crystal; symmetry; system; theory; remark; result
O-deficient site (V_O) with added N close to the a-SiO2/a-InGaZnO4 interface; -; 2.2 Å into the a-InGaZnO4 from interface 2; HISS; "one site in one model; the defect moves or rebonds away from this site; an unsure charge correction; a lower structure may be missing; the passivant doesn't stay bonded at the defect; includes a wider rearrangement of the stack; not checked against measurements"; "N binding energy with EF at the valence band edge of a-InGaZnO4 (free-atom reference, positive = bound) 9.34 eV; binding energy Eb referenced to an isolated N atom, positive for a bound state, for the Fermi level at the middle of the amorphous InGaZnO4 band gap 4.01 eV"
amorphous In-Ga-O with In:Ga = 1:5; -; "O atom (of a hydroxyl; neighbours Ga at 2.03 Å (which has 3 O), Ga at 2.05 Å (5 O), Ga at 2.18 Å (5 O); H at 0.987 Å; 0.99 Å from the defect) at interstitial H (charge -1; as a hydroxyl; nearest metals Ga at 2.5 Å, Ga at 2.5 Å, Ga at 2.6 Å, Ga at 2.6 Å and Ga at 3.0 Å)"; HSE06 on r2SCAN geometries; "such values missed their lab check; a learned potential made the glass; metals trap two of the electrons, and in HSE06 such forms are almost never as stable as charge +1"; "C_Q(¹⁷O) -4.42 MHz; quadrupole asymmetry parameter η 0.25"
Pd(111) (clean surface); -; "C atom (bonded to O and Mo, and to Pd of the surface; one of 2 alike) of intact adsorbed Mo(CO)6, surface concentration Γ = 0.95 nm⁻²"; r2SCAN ΔSCF on r2SCAN+rVV10 geometries; "its lab check passed, but had no case like this; at best metastable, as a reacted form is lower"; C 1s BE (vs. EF, one-point calibration to experiment) 285.70 eV
aniline adsorbed on Cu(100), with half a layer of Cl in fourfold hollows (c(2×2)); -; molecular adsorption, coverage 0.99 nm⁻²; vdW-DF2; "not checked against measurements; the slab relaxes otherwise than in r2SCAN+rVV10"; binding energy to the surface (negative if bound) -0.74 eV
2D Pb2SeTe (SnS prototype), top Pb+Se, bottom Pb+Te; -; relaxed from a polar start; DFT (LDA); "not checked against measurements; it has no polar well"; "unit-cell length along the armchair direction 4.411 Å; lattice parameter (zigzag) 4.409 Å; out-of-plane distance Δz between the two surface atomic planes 3.09 Å; metal off-centring along the armchair axis 0.028 Å; electrostatic potential offset of the upper vacuum from the lower vacuum 0.078 V"
2H-stacked MoS2 (P63/mmc) in which nitrogen substitutes for 2.08% of the sulfur atoms (impurity density 7.7×10²⁰ cm⁻³); -; layered bulk, neutral dopants in a periodic supercell, undoped r2SCAN+rVV10 lattice parameters, without SOC; TASK on r2SCAN+rVV10 geometries; not checked against measurements; "E_VBM − EF (pristine host, rigid bands, equal hole concentration) 0.400 eV; density of states at EF with the host bands unperturbed and EF shifted to give the same hole concentration 3.2e+21 per eV per cm³"
ceria (CeO2); Fm-3m; B on O's site; DFT (r2SCAN); -; net atomic charge of B from Bader analysis, defect charge state +5 2.38 e
initially bare Ru(10-10), after adsorbing 17.4 H per nm²; -; reaction H(g) → H(surface), 0.92 nm² cell; rev-vdW-DF2//r2SCAN+rVV10; "r2SCAN+rVV10 missed its lab check; r2SCAN+rVV10's magnetism here may be an artefact"; mean energy of reaction for building up this coverage from zero -2.92 eV